When orthorhombic Si₅Sn₃ (Cmm2) (+1% uniaxial strain parallel to [100]) is calculated with PET-OMat-S (machine-learned potential), the average volume per atom is 26 A^3/atom.

When monoclinic Bi₂O₈WZr (C2) (under biaxial strain of -1.2% in the (010) plane) is calculated with DFT-PBEsol (remark: doubtful), the average electron effective mass is 0.85 m₀.

We ran SevenNet-0 (machine-learned potential) on tetragonal BaO₆Pb₂Sr (P4/mmm) and found that its second-order elastic constant C44 is 18.79 GPa, its VRH Poisson's ratio is 0.317, its vL (polycrystal) is 4.553 km/s, its transverse acoustic velocity vT in polycrystalline form is 2.357 km/s and its Debye characteristic temperature from elastic data is 310.7 K.

We ran DFT-PBEsol on Ti2HfCN2 (P3m1) (-1.5% biaxial strain in the (11-20) plane) and found that its strain component in the direction normal to (112̄0) is 0.894 %.